Crystal	Space group	System	Method	Result	measured
Pt₂S₃Se₃Ti	P3m1	-	r2SCAN+D3(BJ)	volumetric mass density 7.011 g/cm³; average distance from each atom to its closest neighbor 2.457 angstrom; lattice constant a 3.571 angstrom; cell length c 16.54 angstrom; mean Ti-site bond distance (CN = 6) 2.554 angstrom	-
NbNi₂Ru₂W	Imm2	-	r²SCAN	volumetric mass density 12.04 g/cm³; average distance from each atom to its closest neighbor 2.529 angstrom; lattice constant a 4.709 angstrom; length of lattice vector b 5.005 angstrom; cell length c 6.979 angstrom; mean Ni-site bond distance (CN = 6) 2.417 angstrom	-
Al₂AsIn₄N₅	P3m1	-	r2SCAN+rVV10	volumetric mass density 5.888 g/cm³; average distance from each atom to its closest neighbor 2.065 angstrom; lattice constant a 3.309 angstrom; cell length c 19.58 angstrom; mean Al-site bond distance (CN = 4) 1.957 angstrom	-
Cu3AsS4	Pmm2	-	r²SCAN	volumetric mass density 4.462 g/cm³; average distance from each atom to its closest neighbor 2.255 angstrom	Cu3AsS4 (enargite, Pmn21): density = 4.5 g/cm³
selenium	C2/c	-	r2SCAN+D3(BJ)	volumetric mass density 4.465 g/cm³; average distance from each atom to its closest neighbor 2.348 angstrom; lattice constant a 20.30 angstrom; length of lattice vector b 10.27 angstrom; cell length c 9.149 angstrom; β (conventional cell) 99.95 degrees	Se (hexagonal-rhombohedral, P3121): density = 4.792 g/cm³ (293 K)
C₂O₆S₂Sb₂	C2/c	under 6 GPa	r2SCAN+D3(BJ)	volumetric mass density 4.077 g/cm³; average distance from each atom to its closest neighbor 1.538 angstrom; average first-shell bond length around the Sb site 2.064 angstrom	-
AsBr₂SbSr₄	P2₁/m	-	HSE06	volumetric mass density 4.125 g/cm³; average distance from each atom to its closest neighbor 3.168 angstrom; lattice constant a 9.203 angstrom; length of lattice vector b 4.665 angstrom; cell length c 13.26 angstrom; β (conventional cell) 91.39 degrees	-
Co₃Fe₃Pt₄	P3m1	-	r²SCAN	volumetric mass density 14.03 g/cm³; average distance from each atom to its closest neighbor 2.550 angstrom; lattice constant a 2.678 angstrom; cell length c 21.43 angstrom; mean Pt-site bond distance (CN = 12) 2.737 angstrom	-